First-principles data

Crystal, Method, Remark, Result
the reaction Ru(CH2CHCHCH2)* → Ru(CH2CHCHCH)* + H* on Ru(10-11), r²SCAN+rVV10//rev-vdW-DF2, the same calculation in rev-vdW-DF2 missed its lab check, "forward barrier Ea,fwd, referenced to the adsorbed reactant 0.25 eV"
MoO(OH)Cl₂* fragmentation step giving MoOCl₂* + OH* on an Mo(110) slab, rev-vdW-DF2, this method missed its lab check; the saddle has no imaginary mode on a rigid slab; further bonds break past the saddle, "forward barrier Ea,fwd, referenced to the adsorbed reactant 0.48 eV"
Si(CH₃)₃(OC(CF₃)(CHC(CF₃)(O)))* → Si(CH₃)₂(OC(CF₃)(CHC(CF₃)(O)))* + CH₃* on the Ir(111) surface, r²SCAN+rVV10//rev-vdW-DF2, the same calculation in rev-vdW-DF2 missed its lab check, "forward barrier Ea,fwd, referenced to the adsorbed reactant 0.95 eV; transition-state energy relative to the gas-phase reactant -1.86 eV"
CHCCHC* fragmentation step giving CCHC* + CH* on an Rh(111) slab, optB88-vdW//rev-vdW-DF2, the same calculation in rev-vdW-DF2 missed its lab check; a much lower path may exist, "forward barrier Ea,fwd, referenced to the adsorbed reactant 1.32 eV"